Simulation summary

r2SCAN meta-GGA run on ThAl (Cmcm), +3.6% uniaxial strain along [100], other dimensions held (remark: without LO-TO splitting) finished: highest phonon wavenumber at q = 0 (without LO–TO splitting) = 329 1/cm
TPSS run on D03 W3Ta (remark: doubtful: it includes the strain energy of another functional's geometry) finished: formation enthalpy = -0.06 eV/atom
DFT (PBE) run on In2GeSiO7 (Cm), +1.5% biaxial strain in the (100) plane finished: average volume per atom = 13.1 Å3/atom
rVV10 run on ScGe2SbTe5 (P3m1), strained +4.5% in shear between [1-100] and [0001] finished: average distance from each atom to its closest neighbor = 2.936 Å, shortest Sb–neighbor distance in the first coordination shell = 2.976 Å, longest Sb bond length in the first coordination shell = 3.336 Å
DFT (PBEsol) run on RbBaI3 (Pnma) finished: average volume per atom = 45.0 Å3/atom
optB88-vdW run on ZnCa2Cl6 (C2/m) (remark: doubtful) finished: electron band mass = 0.64 m0
SevenNet-0 (machine-learned potential) run on Ga2Al3As4P (R3m) finished: lowest optical-branch frequency at the BZ center (negative for an imaginary mode) = 48.31 1/cm
r2SCAN meta-GGA run on HfSi7C8 (Pm) finished: static dielectric constant = 11.6
DFT (PBE) run on MoWCSi (P3m1) finished: formation enthalpy = -0.06 eV/atom
PET-MAD-S 1.6 (machine-learned potential) run on In3Ga2N5 (C2/m) finished: average volume per atom = 11.4 Å3/atom
HSE06@PBE run on SiPCl (P1), [001] axis strained uniaxially by +1.6% finished: calculated bandgap = 1.32 eV
r2SCAN meta-GGA run on LaAgOSe (P3m1) finished: average volume per atom = 23.6 Å3/atom
DFT (PBE) run on double perovskite barium iron molybdate (Fm-3m), at a pressure of 6 GPa finished: lattice parameter a = 8.024 Å, volumetric mass density = 6.717 g/cc, average distance from each atom to its closest neighbor = 2.136 Å, shortest O–neighbor distance in the first coordination shell = 1.946 Å, longest O bond length in the first coordination shell = 2.066 Å, dilatation ΔV/V = -3.895 % [experimental value: Ba2FeMoO6 (double perovskite, Fm-3m) at ambient pressure: a = 8.06 Å]
PW91 run on Cu3AuSb4 (P2/m) finished: average volume per atom = 21.1 Å3/atom
PBE+D3(BJ) run on AlSbTe3 (R3m) finished: formation enthalpy = -0.23 eV/atom
SevenNet-l3i5+D3(BJ) (machine-learned potential) run on ordered Cd0.5Zn0.5Se0.5Te0.5 (Pmm2) (remark: without LO-TO splitting) finished: highest phonon wavenumber at q = 0 (without LO–TO splitting) = 194 1/cm